Simulation summary

Formula & Space group & Case & Theory & Remark & Result \\
\hline
amorphous In-Zn oxide (In:Zn = 1:1) & - & O atom (neighbours Zn at 1.94 Å (which has 5 O), In at 2.09 Å (5 O), In at 2.19 Å (6 O), In at 2.19 Å (6 O)), defect-free, quenched sample 3, 1 eV broadening, energy scale calibrated to ZnO's measured peak & r2SCAN with half a core hole & not checked against measurements; a learned potential made the glass & O K-edge absorption cross section at the 1st of 3 peaks 0.97 Mb; O K-edge XANES peak height (absolute cross section, 2nd of 3 peaks) 1.31 Mb; photoabsorption cross-section σ at the 3rd of 3 O K-edge peaks 0.33 Mb \\
decomposition of surface-bound Ni(CO)$_{3}$ to surface-bound Ni(CO)$_{2}$ and CO on aluminum-terminated NiAl(100) & - & - & optB88-vdW//rev-vdW-DF2 & the same calculation in rev-vdW-DF2 missed its lab check & activation energy (E$_{a}$) relative to the adsorbed reactant state 0.02 eV \\
N diffusion into the Al-terminated Al$_{3}$Ta(110) surface & - & weakest-bound of 3 N adatoms per supercell (4.3 atoms/nm²), from its preferred subsurface site in the top 2.15 Å to its preferred site 2.15 to 5 Å below the surface, others still adsorbed & rev-vdW-DF2 & not checked against measurements & overall energy barrier without zero-point correction 1.57 eV; ΔZPE‡ -0.02 eV; attempt frequency at 300 °C 7.2e+12 s⁻¹ \\
rutile tin dioxide & No. 136 & S substituting for O (SO), total magnetic moment 0 μB for q = +2 and 1 μB for q = +1, metastable configuration at q = +2 & HISS & one charge is never the lowest (negative U); a lower electronic state was found; one vibration describes it poorly; from an extrapolated curve; such values missed their lab check & Huang–Rhys S of the final charge state +1 after a vertical transition at the geometry of charge state +2 97 \\
amorphous In-Ga-Zn oxide (In:Ga:Zn = 3:2:1) & - & O atom (bonded to 2 In and 1 Ga; 3.47 Å from the defect) at an O vacancy (charge 0; the missing O was bonded to 1 In, 1 Ga and 2 Zn; nearest metals Ga at 1.7 Å, Zn at 2.0 Å, In at 2.4 Å, Zn at 2.5 Å and Ga at 3.2 Å) & r2SCAN & not checked against measurements; a learned potential made the glass; with the core hole its sign may differ & initial-state O 1s binding energy relative to the average for oxygen in the defect-free film -0.34 eV; ΔE$_{B}$(O 1s, initial state) with respect to the same site in the defect-free cell -0.42 eV \\
adsorbate-free Pt(111) surface & - & ordered monolayer of the alkyne C8H6 (R-C≡CH → RCC* + ½ H2, R = phenyl), 2-molecule cell, 5 molecules/nm² & rev-vdW-DF2 & this kind of calculation missed its lab check; such tilts were far too large; includes a rearrangement of the surface & mean tilt angle θ of the tails relative to the surface normal 14.5 ° \\
O vacancy with added 2 F near the interface of Al-doped HfO2/SiO2 on Si(001) & - & 0.5 Å into the amorphous SiO2 from interface 2, the first interface of SiO2 with HfO2 & r2SCAN & one site in one model; not checked against measurements & E$_{b}$ relative to 2 free F atoms (positive if bound), at fixed charge q = 0 10.50 eV; energy to remove 2 F atoms to the free-atom limit, Fermi level at the top of the Si valence band 10.50 eV; binding energy w.r.t. 2 gas-phase F atoms (positive when bound), mid-gap Fermi level of Si 10.50 eV; binding energy relative to 2 free F atoms (positive if bound), Fermi level at the CBM of Si 10.50 eV \\
the gas-phase protolysis InCp + CH3CH2OH → In(CH3CH2O) + CpH & - & - & ωB97X-D3(BJ) & - & activation entropy at 298 K and 1 bar relative to the separated reactants on the singlet surface -147.4 J/(mol K); ΔZPE‡ (singlet, relative to separated reactants) -10.4 kJ mol⁻¹ \\
reconstructed bare monoclinic HfO$_{2}$(001) & - & one impact of a neutral 25 eV Ar atom, 0° incidence, line of flight 1.65 Å from O located 0.1 Å under the top and 1.17 Å from O located 1.7 Å under the top, surface temperature 0 K, at the frame of greatest force on the projectile & r2SCAN molecular dynamics & one trajectory, not a mean & force felt by the impacting particle 15.5 eV/Å; r$_{NN}$(projectile–O) 1.82 Å; projectile depth d below the host's uppermost atom (d < 0 above it) 0.49 Å \\
am-SiO$_{2}$ with a surface OH concentration of 4.1 per nm² & - & Ru atom (bonded to 3 O of the surface) of the adsorbed product of the step O-H* + O-Ru(EtCp)* → (O)2Ru* + EtCpH (earlier: Ru(EtCp)(dmpd) binds at O-H and loses dmpd as Hdmpd; dmpd = 2,4-dimethylpentadienyl), surface concentration Γ = 0.69 nm⁻² & r2SCAN on r2SCAN+rVV10 geometries & one small patch, and a learned potential made the glass; the surface is metastable, as it has a lower form; the product may have lower forms; less sure, as electrons probably drifted into a level that the hole pulls down & Bader charge on core-ionised Ru, counting the hole's positive charge 1.20 e; Ru atomic spin moment (core-hole state) 2.49 Bohr magnetons; adsorbate Bader electron gain in the core-hole state (overstates charge transfer) 0.93 \\
A-lanthanum oxide & - & O–Hf defect pair ($\mathrm{O_{i}}$–$\mathrm{Hf_{La}}$), charge +2, spin 1/2, about C1 symmetry, nucleus: La with 7 O at 2.35 to 2.75 Å, 2.75 Å from the atom with the most spin & HSE06 & the isotropic part lacks core polarization & smallest-magnitude principal value of the HFC tensor A(¹³⁹La) -22.3 MHz; intermediate-magnitude principal value of the ¹³⁹La hyperfine tensor -23.4 MHz; lanthanum-139 principal hyperfine constant A$_{zz}$ (largest in magnitude) -27.1 MHz \\
amorphous-phase SrTiO$_{3}$ & - & reaction Ti-O + NH3 → Ti-NH2 + H-O of one molecule with one Ti-O bond, one representative 1.83 Å bond forming angles of 90°, 94° and 129° at O, with 5 O ligands on the attacked Ti and 2 Ti and 2 Sr on the leaving O & r2SCAN on r2SCAN+rVV10 geometries & not checked against measurements; a learned potential made the glass; other bonds change too; the search is unsure in glasses with a metal & insertion energy of the intact molecule from the gas phase to a site beside the bond in the empty glass 0.93 eV \\